| crystal | system | method | remark | result |
|---|---|---|---|---|
| a-SiO₂ after densification | one NH3 molecule, at one cell's lowest site, centred 2.37 Å from the nearest atom of the undisturbed glass, closest contact N to Si 2.05 Å, at rest | r²SCAN+rVV10 | the glass is a bond-switching model | Bader charge of the molecule 0.05 e; longest bond length in the molecule 1.023 Å; largest displacement of an atom of the glass 0.34 Å; strain energy of the glass 1.10 eV |
| porous organosilicate glass (SiCOH) with two methyl groups to three Si (modelled as Si27C18O45H54) | one triplet O2 molecule, at one cell's bottleneck, centred 3 Å from the nearest atom of the undisturbed glass, closest contact O to H 2.84 Å, at the transition state | r²SCAN+rVV10 | the glass is a bond-switching model; the search can miss sites where the gas takes an electron or reacts; a lower path may be missing; the top is approximate, as no saddle converged | Bader charge of the molecule -0.01 e; share of the free molecule's spin that stays on it 1; bond length in the molecule 1.224 Å; largest displacement of an atom of the glass 0.15 Å; strain energy of the glass 0.00 eV |